DFT results

Q: What does a learned potential, harmonic, on a structure that the potential relaxed and DFT didn't give for Gd3CuO6 (P-1) (element: Gd)?
A: The wavenumber of the lowest-lying q = 0 optical phonon computed with an ML potential (negative for an unstable mode) is 76 1/cm, the highest Γ-point phonon frequency without LO-TO splitting (machine-learning potential) is 616 1/cm, the lowest phonon frequency at cell-doubling wavevectors from a machine-learning potential (negative if imaginary) is -33 1/cm, the frequency of the most unstable phonon mode with a machine-learned interatomic potential (negative, or 0 if all modes are stable) is -33 1/cm and the upper limit of the phonon spectrum predicted by an ML potential is 636 1/cm.

Q: What does hybrid DFT (HSE06) give for AgMgGaTe3 (Cc, No. 9)?
A: The magnetization M is 0.00 Bohr magnetons per atom.

Task: estimate the DFT (r2SCAN) result for Ti2CAs (P63/mmc, No. 194).
Answer: electrical resistivity of a square nanowire 8 nm wide at room temperature (r2SCAN) 38.6 μΩ·cm

Task: estimate the r2SCAN+rVV10 result for Zn5SeS4 (I-4m2).
Answer: maximum acousto-optic figure of merit M_2 for longitudinal waves 2.42 10⁻¹⁵ s³/kg, highest value of the Brillouin figure n⁷p²/(ρv) 66.0 10⁻⁹ m² s/kg, pressure coefficient of the mean refractive index 0.01 10⁻³ per GPa and maximum stress-optic coefficient 19.67 per TPa